Calculated properties

BeAg2SnSe4 (space group I-4), (100) surface, 11.8 Å film
functional: GGA-PBEsol
γ_surf: 0.7 J m⁻²

CoGa2S4 (space group I-4, no. 82), In_{Co} center, 20% In substitution
functional: DFT-LDA
total spin magnetic moment of the cell: 11 μB
maximum atom-resolved spin moment: 1.995 μB

Sc2Ag2Al (space group Cmmm, no. 65), (110) slab, film 8.4 angstroms in thickness
functional: vdW-DF3-opt1
mean density of states in a window of roughly ±0.2 eV centred on EF: 0.969 states/eV per atom

ZrTiSe4 (space group P2/m), Al substituting for Zr, 1 in 4
functional: r²SCAN
mean density of states in a window of roughly ±0.4 eV centred on EF: 0.209 states/eV per atom

RbLiPdF6 (space group P312), neutral H interstitial, 27-atom cell
functional: r²SCAN
total spin magnetic moment of the cell: 1 μB
maximum atom-resolved spin moment: 0.641 μB

PdTeI (space group P42/mmc, no. 131), (001) slab, film 5.6 angstroms in thickness
functional: HSE
mean density of states in a window of roughly ±0.2 eV centred on EF: 0.571 states/eV per atom

SrRu2GeP (space group I4mm, no. 107)
functional: HSE
mean density of states in a window of roughly ±0.4 eV centred on EF: 0.330 states/eV per atom

pyrite-type SiN2, (001) slab, film 4.4 angstroms in thickness
functional: HSE
mean NN distance: 1.576 Å
film thickness t from the outermost nuclear positions: 3.046 Å
smallest interatomic separation: 1.478 Å

Fe (space group Fm-3m)
functional: EAM (force field)
Hill shear modulus: 12.35 GPa
VRH-averaged elastic modulus E: 34.32 GPa
elastic tensor component C11: 68.81 GPa
elastic tensor component C12: 43.04 GPa
elastic tensor component C44: 12.01 GPa
Poisson's ratio (Voigt–Reuss–Hill average): 0.389
experiment: Fe (Im-3m): Young's modulus 211 GPa (electrolytic iron), Poisson's ratio 0.29 (Armco iron); Fe (bcc, Im-3m): shear modulus 83 GPa

SrAl4O7 (space group C2/c, no. 15), Mo_{Sr} center, 1-in-4 replacement
functional: r²SCAN
total spin magnetic moment of the cell: 4 μB
maximum atom-resolved spin moment: 2.610 μB

2H-CuAlO2 (space group P63/mmc), (10-10) surface, 9.9 Å film
functional: PBEsol+U
electron affinity: 3.5 eV

Pd7Cu4Ga (space group P-3m1, no. 164), Ag_{Pd} center (next to 6 Cu and 8 Pd), 1-in-21 replacement
functional: HSE
remark: doubtful: it includes the strain energy of another functional's geometry
substitution energy E_sub: 0.1 eV

Mg6ZnGa (space group Fmmm, no. 69)
functional: HSE12s
mean density of states in a window of roughly ±0.4 eV centred on EF: 0.356 states/eV per atom

Ta2NbWC2 (space group P3m1), (11-20) surface, 9.3 Å film
functional: DFT-LDA
E_vac − EF: 4.0 eV

Fe2NiTe2 (space group Ibam, no. 72)
functional: r2SCAN+D3(BJ)
formation energy per atom: -0.1 eV per atom

Ba4C2N4Br2ICl (space group P1)
functional: TM
remark: doubtful: it includes the strain energy of another functional's geometry
formation energy per atom: -1.6 eV per atom

CaP2O4H4 (space group C2/c, no. 15), Vac_{H}^{0} center (site 1 of 2), cell size N_atoms = 66
functional: HSE06+D3(BJ)
calculated highest occupied to lowest unoccupied eigenvalue gap: 2.963 eV
total spin magnetic moment of the cell: 1 μB
maximum atom-resolved spin moment: 0.124 μB

MgCd2Zn3O6 (space group Pm, no. 6), Vac_{Cd}^{0} center (site 2 of 2), 24-atom supercell, referenced to the pure elements
functional: r2SCAN+D3(BJ)
E_form: 5.2 eV

CePtAl4Ge2 (space group R-3m, no. 166), Al_{i}^{0} center, 32-atom supercell, referenced to the pure elements
functional: GGA-PBEsol
E_form: 0.9 eV

VIr7 (space group Fm-3m), neutral V vacancy, 32-atom cell
functional: HSE
mean density of states in a window of roughly ±0.4 eV centred on EF: 0.635 states/eV per atom

BaCaPt2Ga2 (space group P-3m1, no. 164)
functional: vdW-DF
mean density of states in a window of roughly ±0.2 eV centred on EF: 0.526 states/eV per atom

In3Ga5P8 (space group Cm, no. 8), Si_{Ga} center (site 2 of 5), 1-in-15 replacement
functional: DD-r2SCANH
calculated highest occupied to lowest unoccupied eigenvalue gap: 0.000 eV

TlCl2Br (space group Cm, no. 8)
functional: GLLB-SC
average electron effective mass: 0.65 m_0

TiMo3Ga2C2 (space group P3m1, no. 156), Mn_{Mo} center (site 2 of 3), 1-in-12 replacement
functional: MACE-MPA-0 (machine-learned potential)
substitution energy E_sub: 0.2 eV

Nb2Ru6B (space group Fm-3m, no. 225)
functional: GGA-PBEsol
remark: without LO-TO splitting
maximum zone-center phonon frequency (no LO-TO splitting): 684 1/cm

Pb4Cd2Se5Te (space group P-3m1, no. 164), (10-10) slab, film 3.7 angstroms in thickness
functional: optB88-vdW
electron affinity: 4.2 eV

Ba3Ag8Ga3 (space group P-1, no. 2), Vac_{Ba}^{0} center (18-fold site), cell size N_atoms = 28
functional: HISS
mean density of states in a window of roughly ±0.4 eV centred on EF: 0.368 states/eV per atom

CoNi3Al4 (space group C2/m, no. 12), Pt_{Co} center, 1-in-4 replacement
functional: GGA-PBEsol
mean density of states in a window of roughly ±0.4 eV centred on EF: 0.483 states/eV per atom
spin polarization near EF: -2.79 %
total spin magnetic moment of the cell: 1.552 μB
maximum atom-resolved spin moment: 0.471 μB

Au6In (space group P4/mmm), Mg substituting for In, 1 in 4
functional: HSE
remark: doubtful: it includes the strain energy of another functional's geometry
substitution energy E_sub: -1.1 eV

C7NH3Se (space group P1, no. 1)
functional: r2SCAN+D3(BJ)
calculated density: 2.122 g/cm3
mean NN distance: 1.259 Å
mean Se–neighbor distance (2 nearest neighbors): 1.891 Å

SnPt2S4Se2 (space group P3m1, no. 156), Vac_{S}^{0} center (site 4 of 4), cell size N_atoms = 36
functional: r2SCANh
calculated widest DOS gap near the Fermi level EF: 0.772 eV
calculated highest occupied to lowest unoccupied eigenvalue gap: 0.772 eV

Pd5Al3 (space group Pbam, no. 55), Cd_{Pd} center (next to 6 Al and 7 Pd), 10% Cd substitution
functional: r²SCAN
cell length a: 5.460 Å
b-axis length: 10.67 Å
length of lattice vector c: 4.056 Å
mean distance between the dopant and its 13 nearest neighbours: 2.860 Å
relative variation of the volume per atom: 3.187 %